Computed values

With DFT-PBEsol, we obtain for MgCd<sub>2</sub>BeTe<sub>4</sub> [Pm] a calculated band gap E<sub>g</sub> of 1.34 eV. With DFT (LDA), we obtain for BaGeAs<sub>2</sub>O<sub>8</sub> [C2/m] (under biaxial strain of -3% in the (001) plane) a calculated band gap E<sub>g</sub> of 3.22 eV.